DFT (PBEsol) predicts that a Sb dopant on a Ge site in A15 V$_3$Ge (Pm$\bar{3}$n) (1 in 8) has a substitution energy of 0.59 eV.

vdW-DF2 predicts that a Ni dopant on an Ir site in cubic RhIrY$_2$ (Fm$\bar{3}$m) (1 in 8) has a substitution energy of 1.13 eV.

rev-vdW-DF2 predicts that a Ga dopant on a Zn site in rhombohedral AlZnPS (R3m) (1 in 16) (remark: doubtful: it includes the strain energy of another functional's geometry) has a substitution energy of 1.55 eV.

optB88-vdW predicts that Zr substituting for Sc in Sc2PBi (R-3m) (1 in 14) (remark: doubtful: it includes the strain energy of another functional's geometry) has a substitution energy of 0.57 eV.

vdW-DF-cx predicts that a Sr dopant on a Hf site (13-fold site) in tetragonal Hf$_5$Te$_4$ (I4/m) (1 in 15) (remark: doubtful: it includes the strain energy of another functional's geometry) has a substitution energy of 0.64 eV.

DFT (r2SCAN) gives a Si dopant on a Ga site in rhombohedral GaZnAu$_6$Ba$_2$ (R$\bar{3}$m) (1 in 4) a substitution energy of 0.06 eV.

WC gives Cd substituting for Li in Li2LaAlO4 (I-42m) (1 in 8) (remark: doubtful: it includes the strain energy of another functional's geometry) a substitution energy of 4.62 eV.

DFT (r2SCAN) gives an Al dopant on an In site (site 3 of 3) in tetragonal ordered In$_{0.875}$Ga$_{0.125}$As (I$\bar{4}$m2) (1 in 14) (remark: doubtful: it includes the strain energy of another functional's geometry) a substitution energy of -0.50 eV.